| Formula | Space group | Case | Functional | Remark | Result |
|---|---|---|---|---|---|
| In₄Ga₄P₅As₃ | Cm, No. 8 | under uniaxial strain of -0.8% in the [010] direction | SevenNet-l3i5 (machine-learned potential) | - | strain energy 0.447 meV/atom; uniaxial stress (+ tensile, − compressive) -0.724 GPa |
| InSbSeTe₂ | R3m, No. 160 | - | PET-MAD-S 1.6+D3(BJ) (machine-learned potential) | - | C44 7.35 GPa |
| InGaTe₂ | - | two-dimensional structure | SCAN | doubtful | ionization energy 5.47 eV |
| Fe₇Pt | Cmmm, No. 65 | - | PW91 | - | magnetic moment per atom 2.13 μ_B/atom |